Q: What does r2SCAN+rVV10 give for monoclinic (P21/c) Hf0.5Zr0.5O2 with Ga on 18.8% of the cation sites and compensating vacancies on 4.69% of the O sites (stress-free, one quasi-random Hf13Zr13Ga6O61 cell) (remark: not checked against measurements; the cell is held, and may deform if free)?
A: The ε_∞ (mean) is 4.53.

Task: estimate the rev-vdW-DF2 result for the reaction Co(Cp)* → Co* + (Cp)* on Si-terminated CoSi2(111) (remark: this method missed its lab check).
Answer: E_TS − E_IS, with the adsorbed reactant as initial state 1.43 eV

Q: What does r2SCAN+rVV10 give for ClF3 adsorbed on α-cristobalite SiO2(101) with 4.9 Si-CH3 per nm² (coverage 0.61 per nm², intact) (remark: at best metastable, as a reacted form is lower in r2SCAN+rVV10)?
A: The Bader charge on the adsorbate (net, positive for electron loss) is -0.10 e and the VL shift upon adsorption is 0.26 eV.

Task: estimate the r2SCAN meta-GGA result for an O atom (bonded to 2 In and 1 Ga; 3.40 Å from the defect) at an O vacancy (charge +2; the missing O was bonded to 2 In and 2 Zn; nearest metals Zn at 2.1 Å, In at 2.3 Å, In at 2.4 Å, Zn at 2.6 Å and Ga at 3.2 Å) in glassy InGaZnO4 (remark: not checked against measurements; a learned potential made the glass; without the cell's charged background, about 0.2 eV higher per unit of positive charge; with the core hole its sign may differ).
Answer: O 1s XPS binding energy shift (initial-state approximation) referenced to the mean of all O sites in the defect-free film 0.10 eV and initial-state oxygen 1s core-electron binding energy minus that of the same atom without the defect 0.22 eV

Q: What does transition-state theory on ωB97M(2)//PBE0-D3(BJ) give for the gas-phase reaction Mo(OiPr)6 → MoH(OiPr)5 + Me2CO (remark: not checked against measurements)?
A: The log10 k∞ (s⁻¹) at 200 °C is -7.3, the log10 k∞ (s⁻¹) at 300 °C is -3.7 and the log10 k∞ (s⁻¹) at 400 °C is -1.2.

Task: estimate the HSE06 hybrid DFT result for a Ge–Si defect pair (Ge_Si–Si_i) in silicon (charge -1, spin 1/2, about Cs symmetry, nucleus: Si with 4 Si at 2.36 to 2.37 Å, 2.94 Å from the atom with the most spin, mean of 2 alike) (remark: probably depends on the cell's size; sensitive to the k-mesh; the isotropic part lacks core polarization).
Answer: ²⁹Si principal hyperfine coupling constant (smallest in magnitude) -91.9 MHz, median-magnitude eigenvalue of A(²⁹Si) -92.7 MHz and silicon-29 hyperfine interaction along the principal axis of strongest coupling -98.7 MHz

Q: What does rev-vdW-DF2 give for the reaction RuO3(OH)* + H* → RuO3* + H2O* on Ru/Si-terminated CsCl-type RuSi(110) (remark: the saddle is only one stage's, and another may be higher; DFT didn't follow the whole path; a reactant or product has no intact minimum)?
A: The transition-state Ru–O bond length for the bond being broken is 2.03 angstrom, the length of the forming O-H bond in the transition state is 1.43 angstrom, the magnitude of the TS imaginary frequency with the slab atoms held fixed is 1088 cm⁻¹, the q_Bader(ads) at the TS is -2.06 e and the zero-point energy contribution to the forward activation barrier is -0.06 eV.

Q: What does ωB97X-D3(BJ) give for gaseous SbClBr2⁻ (doublet, anion of: dibromochloroantimony)?
A: The ZPE is 0.054 eV.

Q: What does HSE06 on r2SCAN geometries give for an O atom (bonded to 1 Ga and 3 Zn; 2.61 Å from the defect) at an O vacancy (charge 0; the missing O was bonded to 1 Ga and 3 Zn; nearest metals Zn at 1.3 Å, Zn at 1.6 Å, Zn at 1.8 Å, Ga at 2.3 Å and Zn at 3.3 Å) in a-GaZnO (Ga:Zn = 1:5) (remark: such values missed their lab check; a learned potential made the glass)?
A: The ¹⁷O QCC (C_Q) is -3.35 MHz.

Task: estimate the ωB97M-V//ωB97X-D3(BJ) result for the gas-phase ion-pair formation e⁻ + InMeCl2 → InCl2⁻ + CH3⁺ + e⁻ (remark: not checked against measurements).
Answer: 0 K thermochemical threshold energy 9.14 eV

Q: What does RPBE give for Re impurity at the Sigma 3 (112) symmetric tilt boundary about [1-10] in bcc Mo (solute coverage of one atom per 0.73 nm²) (remark: only its sign in r2SCAN was checked against measurements)?
A: The Rice-Wang strengthening energy per solute atom (positive = strengthening, negative = embrittling), solute in its most stable site on either fracture surface is 0.08 eV.

Task: estimate the ωB97X-D3(BJ) result for gaseous Ru(cod)(CO)⁻ (doublet, anion of: carbonyl(1,5-cyclooctadiene)ruthenium).
Answer: ZPE 5.142 eV

Task: estimate the r2SCAN meta-GGA result for nitrogen substituting for oxygen in amorphous indium gallium oxide with In:Ga = 1:1 (charge -1, as a nitride ion, with N bonded to Ga at 1.84 Å, In at 2.06 Å, In at 2.06 Å) (remark: a learned potential made the glass).
Answer: ω_max of the defect (harmonic, host fixed) 742 cm⁻¹ and AIM charge q(N) of that atom -1.51 e

Task: estimate the r2SCAN+rVV10 result for C_S in free-standing monolayer 1T-PtS2 (remark: not checked against measurements).
Answer: formation energy when neutral (from graphite and α-S) 3.79 eV

Q: What does ωB97X-D3(BJ) give for gaseous NbO(NH2)2⁻ (singlet, anion of: diamidooxoniobium)?
A: The ZPE is 1.398 eV, the harmonic frequency of the softest vibrational mode is 113 cm⁻¹ and the highest vibrational frequency in the harmonic approximation is 3672 cm⁻¹.

Q: What does r2SCAN meta-GGA give for Pd/Si-terminated Fe2P-type Pd2Si(0001) with one adsorbed C atom per cell (cut with its top layer 1.75 Å above the next (Pd/Si) layer, termination variant 1, 145 Å² surface cell) (remark: not checked against measurements)?
A: The share of surface-reflected electrons that conserve k∥ is 0.56 and the electron band-switching probability on reflection is 0.36.

Q: What does r2SCAN+rVV10 give for a single Cl adatom on monolayer MoS2 (remark: this method missed its lab check on barriers)?
A: The lowest-barrier direction's hop activation energy is 0.290 eV.

Q: What does DFT (PBEsol) give for a (001) superlattice of rutile TiO2 and SnO2 (5 and 1 cation planes in turn, stress-free, space group Cmcm) (remark: not checked against measurements; the rutile cell can't hold a distortion that may lower it)?
A: The lowest zone-center optical phonon frequency of the 36-atom cell without LO-TO splitting is 43 cm⁻¹ and the max. optical phonon freq. at Γ (36-atom cell, no NAC) is 785 cm⁻¹.

Task: estimate the ωB97M-V//ωB97X-D3(BJ) result for SiH(CH3)3 + SiH2Cl2 → SiCl(CH3)3 + SiH3Cl (gas-phase ligand exchange) (remark: not checked against measurements).
Answer: enthalpy of the singlet transition state relative to the separated reactants at 298 K 142.2 kJ/mol

Q: What does r2SCAN meta-GGA give for the coincidence interface of Ir(111) with bcc Ta(110) (6:5 surface unit cells, twist angle 19.5°, in-plane strain in Ta of 0.8% and -1.3%) (remark: not checked against measurements; an idealized interface)?
A: The W_cl inside Ir (interfacial Ir layer stays attached) is 3.67 J/m².

Task: estimate the r2SCAN meta-GGA result for Zn at an interstitial site (Zn_i) in ordered Hf0.5Zr0.5O2 (space group Pc) (ordered alloy, lowest-energy configuration along the migration path) (remark: a rival form or path lies close; not checked against measurements).
Answer: lowest eigenvalue of the elastic dipole tensor in charge state 0 (positive for lattice expansion) 11.4 eV, intermediate eigenvalue of the elastic dipole tensor in charge state 0 (positive for lattice expansion) 17.0 eV and P_1 in the 0 charge state (elastic dipole principal values ordered P_1 ≥ P_2 ≥ P_3, positive for dilatation of the crystal) 19.6 eV

Task: estimate the r2SCAN+rVV10//rev-vdW-DF2 result for the surface reaction RhCl(PF3)_ads → RhCl_ads + PF3_ads on Rh(111) with an O precoverage of 6.0 × 10¹⁴ atoms/cm² (simulation cell of 1.01 nm² in the surface plane) (remark: this method puts whole depositions too far uphill; the slab's lower magnetic state isn't used).
Answer: reaction energy for separately adsorbed reactants and products -0.55 eV

Task: estimate the r2SCAN meta-GGA result for wurtzite AlN co-doped with Be (8.33% of cation sites) and Si (8.33% of cation sites) (zero stress, one Al40Be4Si4N48 special quasirandom structure (SQS), single-domain) (remark: not checked against measurements).
Answer: e33 piezoelectric coefficient 1.36 C/m², e31 piezoelectric coefficient -0.53 C/m², e15 piezoelectric coefficient -0.24 C/m² and clamped-film piezoelectric coefficient e31,f -0.91 C/m²

Q: What does r2SCAN+rVV10 give for the reaction Hf(NMe2)4 → C8H23HfN4* + H* (by C-H scission; Hf(NMe2)4 = tetrakis(dimethylamido)hafnium) at a full inhibitor layer of butyl(dimethylamino)dimethylsilane (bound by SiMe2(nBu)(NMe2) → SiC8H20N* + ½ H2; 1.3 per nm²) on Cu(111) (clean surface) (lateral cell area: 1.48 nm²) (remark: not checked against measurements)?
A: The apparent barrier (transition state vs. separated reactants) is 0.46 eV, the transition-state energy relative to the adsorbed state is 1.34 eV and the energy of the adsorbed products relative to the separated reactants is -0.01 eV.

Task: estimate the HSE06 (partly with r2SCAN force constants) + T-matrix and Boltzmann transport result for a H atom occupying an O lattice site (H_O) in monoclinic hafnium oxide (space group P2_1/c) (O site with CN = 3, q = +1, defect conc. 1E20/cm3, excl. free-carrier scattering, direction-averaged) (remark: the same calculation in r2SCAN missed its lab check on dopants that give free carriers; the defect's scattering is probably a little low; the host's anharmonic force constants fit less well than usual).
Answer: κ_L at 200 K 18.9 W/(m K), κ_L at 400 K 8.99 W/(m K) and κ_L at 600 K 6.11 W/(m K)

Q: What does r2SCAN+rVV10//rev-vdW-DF2 give for the reaction WCl5* + Si* → WCl4* + SiCl* on W(110) (remark: this method puts whole depositions too far uphill)?
A: The reaction energy for separately adsorbed reactants and products is -0.19 eV.

Task: estimate the PBEsol ΔSCF on r2SCAN+rVV10 geometries result for a surface Al atom (bonded to 8 Al, and to 2 O of the adsorbate; 0.2 Å above the adsorbate-free surface's top heavy atom) beside reacted O2 (split into 2 × O (on Al)) on bare Al(111) (coverage 0.91 per nm²) (remark: its lab check passed, but had no case like this; other products may be lower).
Answer: binding energy of the Al 2p3/2 photoemission line (zero at the Fermi level, calibrated using one measured line) 73.55 eV and binding energy offset of the aluminum 2p3/2 photoemission peak from the substrate's own peak 0.91 eV

Task: estimate the r2SCAN+rVV10 result for halite-type ZnO with cadmium replacing 8.33% of the host cations (fully relaxed, single Zn44Cd4O48 SQS).
Answer: average volume per cation 19.81 Å³

Task: estimate the r2SCAN+rVV10 result for Hf0.5Zr0.5O2:Gd (Pca2₁, 6.25% cation-site substitution, 1.56% of O sites vacant for charge balance) (single-domain (001) epitaxial film at -3% in-plane biaxial strain, single Hf15Zr15Gd2O63 SQS, 1 ∥ long axis, 3 ∥ polarization defined relative to the fluorite phase) (remark: not checked against measurements).
Answer: elastic stiffness coefficient c11 (Voigt notation) 453 GPa, elastic stiffness coefficient c22 (Voigt notation) 373 GPa, elastic stiffness coefficient c33 (Voigt notation) 417 GPa, elastic stiffness coefficient c23 (Voigt notation) 150 GPa, elastic stiffness coefficient c13 (Voigt notation) 149 GPa and elastic stiffness coefficient c12 (Voigt notation) 211 GPa

Q: What does r2SCAN+rVV10 give for tetrakis(tert-butoxo)hafnium adsorbed on a full inhibitor layer of trimethoxy(propyl)silane (bound by Si(nPr)(OMe)3 → SiC6H15O3* + ½ H2; 1.9 per nm²) on bare Ru(0001) (1.57 nm² cell) (remark: not checked against measurements)?
A: The E_ads of the molecule (negative = bound) is -1.01 eV.

Q: What does RPBE//r2SCAN+rVV10 give for HfI4 adsorbed on bare TiSi2(001) in the C54 phase (lateral cell area: 1.57 nm²) (remark: not checked against measurements; the slab has a lower form)?
A: The E_ads of the molecule (negative = bound) is -2.61 eV.

Q: What does RPBE//r2SCAN+rVV10 give for the reaction OH(surface) + 1/2 F2(g) → F(surface) + 1/2 O2(g) + 1/2 H2(g) on hydroxylated monoclinic ZrO2 (-111) slab, 4.5 bridging OH per nm², 3.0 OH per nm² replaced by F (lateral cell area of 1.33 nm²) (remark: not checked against measurements)?
A: The mean energy change of the reaction on going from zero to this coverage is -0.92 eV.